Crystal, Symmetry, Functional, Remark, Result
trigonal Sn3N4, P31c, PET-MAD-S 1.6+D3(BJ) (machine-learned potential), without LO-TO splitting, highest Γ-point phonon frequency 758 cm⁻¹
monoclinic ordered Zr0.5Ti0.5Si0.5Ge0.5, Pm, PET-MAD-S 1.6 (machine-learned potential), -, Hill shear modulus 80.74 GPa; Hill Young's modulus EH 199.5 GPa
orthorhombic GeSc2Te4, Cmme, PBE, -, theoretical bandgap 0.00 eV
hexagonal Co9BaP5, P63/mmc, PBE, -, average volume per atom 12.9 A^3/atom